Tl2Sn2S5 (C2/c), (13-2) surface by r2SCAN+rVV10 -> surface energy 0.4 J/m2
K₃Tc₄O₁₂ (P4/mmm, no. 123) by r2SCAN+rVV10 -> bulk modulus 214 GPa
KCuFe₂O₄ (P6̄m2, no. 187) by r2SCAN+U with independent particles and r2SCAN+U's gap -> spread of the onset of absorption between polarisations 0.00 eV, electronic permittivity by independent particles 6.13, absorption coefficient at 589 nm 6.92 per μm, limiting solar efficiency of a film 30 nm thick 8.9 %
Ac₂AgIn (Fm3̄m, no. 225), (331) surface by r2SCAN+rVV10 -> surface energy 0.9 J/m2